First-principles data

gas-phase reaction Ti(CH$_{3}$)Cl$_{3}$ + CH$_{3}$OH → Ti(CH$_{3}$O)Cl$_{3}$ + CH$_{4}$ by ωB97X-D3(BJ) => Ti-O distance (new bond, first product) 1.71 Å, Mayer bond order between the newly bonded Ti and O atoms in the first product 1.16, net atomic charge of Ti in the first product by Hirshfeld partitioning 0.48 e, distance between the newly bonded H and C atoms in the second product 1.10 Å, BO_Mayer(H–C) of the new bond in product 2 1.00
In-Ga-Zn oxide (amorphous, 1:1:4 metal atomic ratio), Zn atom (bonded to 5 O; 3.52 Å from the defect) at an O vacancy with one H 4.2 Å away (charge -1; as H on metal; the missing O was bonded to 4 Zn; the metals nearest to the vacant site are Zn at 1.5 Å, Zn at 1.7 Å, In at 2.1 Å, Zn at 2.7 Å and Zn at 3.3 Å) by DFT-r2SCAN (remark: not checked against measurements; a learned potential made the glass; it may ionize in a larger cell; metals trap two of the electrons, and in HSE06 such forms are almost never as stable as charge +1; without the cell's charged background, about 0.2 eV higher per unit of positive charge; with the core hole its sign may differ) => Zn 1s binding energy shift in the initial-state approximation, relative to the Zn mean in the pristine film -0.33 eV, initial-state Zn 1s core-level shift (CLS) from the same atom's binding energy in the pristine structure 0.13 eV